* Ti₄ZnSiC₂ (space group P-6m2), v_Ti[0] defect (site 1 of 2), 32-atom simulation cell, with respect to the elemental phases: MACE-MPA-0 (machine-learned potential) formation enthalpy 4.46 eV
* 3R-WS₂ (space group R3m): vdW-DF-cx ΔHf -0.98 eV atom⁻¹ [experiment: WS2 (C7, P63/mmc): formation enthalpy -259.4 kJ/mol (298.15 K)]
* Si₂CGe(100) surface (space group Pmn2₁), 8.1 Å slab: DFT (PBEsol) specific surface energy 0.83 J m-2
* NbRu₂Al(110) surface (space group P4/mmm), 8.8 Å slab: DFT (PBE) mean nearest-neighbour distance 2.604 Å, film thickness (nucleus to nucleus) 6.738 Å, minimum nearest-neighbour distance 2.542 Å
* TaNb₅N₆ (space group P-62m): DFT (r2SCAN) lattice parameter a 5.138 Å, unit-cell edge length c 5.592 Å, D_calc 9.474 g cm⁻³, mean nearest-neighbour distance 2.203 Å, mean nearest-neighbour (NN) distance of niobium for a coordination number of 6 2.214 Å
* WReO₆ (space group P4/mmm), v_O[0] defect (next to 1 Re and 1 W), 32 atoms per supercell: DFT-LDA avg. 1NN radial relaxation around the defect (+ outward, − inward) 0.087 Å, maximum host-atom displacement Δr_max 0.247 Å
* W₂Mo₂SeTe₇ (space group Pm), v_Te[0] defect (site 6 of 7), 24 atoms per supercell: PBE+D3(BJ) avg. 1NN radial relaxation around the defect (+ outward, − inward) 0.114 Å, maximum host-atom displacement Δr_max 0.145 Å
* WSeS, As_Se defect in a sheet, As doping level: 8.33%: DFT (PBEsol) (remark: doubtful) vacuum work function 5.25 eV
* AuCuSn₂(10-10) surface (space group P-3m1), 11.2 Å slab: DFT (PBE) specific surface energy 0.62 J m-2
* WMoTe4 (space group C2/m): PBE+D3(BJ) computed smallest valence-to-conduction band gap at the same k-point 0.910 eV
* chalcopyrite AgInSe2 (space group I-42d), Zn substituting for Ag, 25% Zn: WC computed ε(lowest unoccupied) − ε(highest occupied) 0.000 eV
* GaSb: PET-OMat-S (machine-learned potential) mean atomic volume 30.0 Å³/atom
* Ru₂CoNi (space group Pmmm), Fe_Ru defect, Fe doping level: 12.5%: DFT (PBEsol) N(E) within ~0.4 eV of EF 1.316 states/eV per atom, spin polarization ratio near the Fermi energy -5.75 %, net spin magnetic moment per cell 7.607 μ_B, largest atomic spin magnetic moment 2.458 μ_B
* ThCoGa₄(110) surface (space group Cmcm), 11.9 Å slab: DFT (PBEsol) specific surface energy 1.49 J m-2
* alpha-Ga2O3 (space group R-3c): HSE06@PBE computed largest Eg near the Fermi energy 4.740 eV, computed ε(lowest unoccupied) − ε(highest occupied) 4.740 eV [experiment: band gap 5.1 eV (α, corundum)]
* NaI (space group Fm-3m): DFT (r2SCAN) lattice parameter a 6.462 Å, D_calc 3.690 g cm⁻³, mean nearest-neighbour distance 3.231 Å, mean nearest-neighbour (NN) distance of sodium for a coordination number of 6 3.231 Å [experiment: a = 6.46 Å (rock-salt (B1), 298 K), density 3.67 g/cm³ (undoped)]